{"formula": "triclinic C4H7ON", "sg": "P-1", "xc": "r2SCAN+rVV10", "highest phonon frequency [cm-1]": 3315, "highest longitudinal phonon frequency at gamma [cm-1]": 3315, "mean phonon frequency [cm-1]": 1267, "Debye temperature of the mean phonon frequency [K]": 2431, "widest phonon gap [cm-1]": 1293, "zero point energy [meV/atom]": 235.7}
{"formula": "orthorhombic CaCuO2", "sg": "Cmmm", "xc": "r2SCAN meta-GGA", "remark": "has imaginary modes; may be too low, without LO-TO splitting", "highest phonon frequency [cm-1]": 580}
{"formula": "cubic Mn4P6ON12", "sg": "I-43m", "xc": "r2SCAN meta-GGA", "highest phonon frequency [cm-1]": 1152, "highest longitudinal phonon frequency at gamma [cm-1]": 1146, "mean phonon frequency [cm-1]": 548, "Debye temperature of the mean phonon frequency [K]": 1052, "widest phonon gap [cm-1]": 36, "zero point energy [meV/atom]": 102.0}
{"formula": "hexagonal TiGe2 (titanium digermanide)", "sg": "P6222", "xc": "r2SCAN meta-GGA", "highest phonon frequency [cm-1]": 300, "mean phonon frequency [cm-1]": 181, "Debye temperature of the mean phonon frequency [K]": 347, "widest phonon gap [cm-1]": 0, "zero point energy [meV/atom]": 33.6, "isochoric specific heat at 298 K [J/(g K)]": 0.362}
{"formula": "cubic Sr6TiO8", "sg": "Fm-3m", "xc": "r2SCAN meta-GGA", "highest phonon frequency [cm-1]": 550, "mean phonon frequency [cm-1]": 262, "Debye temperature of the mean phonon frequency [K]": 503, "widest phonon gap [cm-1]": 9, "zero point energy [meV/atom]": 48.8, "isochoric specific heat at 298 K [J/(g K)]": 0.458}
{"formula": "monoclinic LiGaCl4 (lithium tetrachlorogallate)", "sg": "P21/c", "xc": "r2SCAN meta-GGA", "highest phonon frequency [cm-1]": 417, "highest longitudinal phonon frequency at gamma [cm-1]": 417, "mean phonon frequency [cm-1]": 180, "Debye temperature of the mean phonon frequency [K]": 345, "widest phonon gap [cm-1]": 42, "zero point energy [meV/atom]": 33.5}
{"formula": "monoclinic BaAu2(SO4)4", "sg": "C2/m", "xc": "r2SCAN meta-GGA", "highest phonon frequency [cm-1]": 1358, "highest longitudinal phonon frequency at gamma [cm-1]": 1341, "mean phonon frequency [cm-1]": 493, "Debye temperature of the mean phonon frequency [K]": 945, "widest phonon gap [cm-1]": 141, "zero point energy [meV/atom]": 91.6}
{"formula": "cubic PtBe5", "sg": "F-43m", "xc": "r2SCAN meta-GGA", "remark": "may be too low, without LO-TO splitting", "highest phonon frequency [cm-1]": 886}
{"formula": "orthorhombic V2O3 (vanadium trioxide)", "sg": "Iba2", "xc": "r2SCAN+U", "highest phonon frequency [cm-1]": 695, "highest longitudinal phonon frequency at gamma [cm-1]": 688, "mean phonon frequency [cm-1]": 390, "Debye temperature of the mean phonon frequency [K]": 748, "widest phonon gap [cm-1]": 0, "zero point energy [meV/atom]": 72.5, "measured": "V2O3 (α-Al2O3 type (trigonal), R-3c): Debye temperature = 625.2 K (single crystal, 298 K, from elastic constants, from Hill average moduli, ultrasonic pulse)"}
{"formula": "chalcopyrite CuBSe2", "xc": "r2SCAN meta-GGA", "highest phonon frequency [cm-1]": 626, "highest longitudinal phonon frequency at gamma [cm-1]": 595, "mean phonon frequency [cm-1]": 259, "Debye temperature of the mean phonon frequency [K]": 498, "widest phonon gap [cm-1]": 226, "zero point energy [meV/atom]": 48.3}
{"formula": "titanite-type CaAlSiO4F", "xc": "r2SCAN meta-GGA", "highest phonon frequency [cm-1]": 1034, "highest longitudinal phonon frequency at gamma [cm-1]": 1034, "mean phonon frequency [cm-1]": 461, "Debye temperature of the mean phonon frequency [K]": 885, "widest phonon gap [cm-1]": 194, "zero point energy [meV/atom]": 85.8}
{"formula": "M'-type dysprosium orthotantalate", "xc": "r2SCAN meta-GGA", "highest phonon frequency [cm-1]": 833, "highest longitudinal phonon frequency at gamma [cm-1]": 833, "mean phonon frequency [cm-1]": 362, "Debye temperature of the mean phonon frequency [K]": 695, "widest phonon gap [cm-1]": 0, "zero point energy [meV/atom]": 67.4}
{"formula": "orthorhombic MnInHfS3", "sg": "Cmcm", "xc": "r2SCAN meta-GGA", "highest phonon frequency [cm-1]": 365, "mean phonon frequency [cm-1]": 173, "Debye temperature of the mean phonon frequency [K]": 333, "widest phonon gap [cm-1]": 57, "zero point energy [meV/atom]": 32.3, "isochoric specific heat at 298 K [J/(g K)]": 0.312}
{"formula": "monoclinic Ca(SCN)2 (calcium thiocyanate)", "sg": "C2/c", "xc": "r2SCAN meta-GGA", "highest phonon frequency [cm-1]": 2127, "highest longitudinal phonon frequency at gamma [cm-1]": 2127, "mean phonon frequency [cm-1]": 468, "Debye temperature of the mean phonon frequency [K]": 898, "widest phonon gap [cm-1]": 1246, "zero point energy [meV/atom]": 87.1}
{"formula": "hexagonal YCo3Ga2", "sg": "P6/mmm", "xc": "r2SCAN meta-GGA", "highest phonon frequency [cm-1]": 292, "mean phonon frequency [cm-1]": 168, "Debye temperature of the mean phonon frequency [K]": 323, "widest phonon gap [cm-1]": 0, "zero point energy [meV/atom]": 31.3, "isochoric specific heat at 298 K [J/(g K)]": 0.348}
{"formula": "rhombohedral CsReF6", "sg": "R-3", "xc": "r2SCAN meta-GGA", "highest phonon frequency [cm-1]": 688, "mean phonon frequency [cm-1]": 252, "Debye temperature of the mean phonon frequency [K]": 483, "widest phonon gap [cm-1]": 255, "zero point energy [meV/atom]": 46.8, "isochoric specific heat at 298 K [J/(g K)]": 0.388}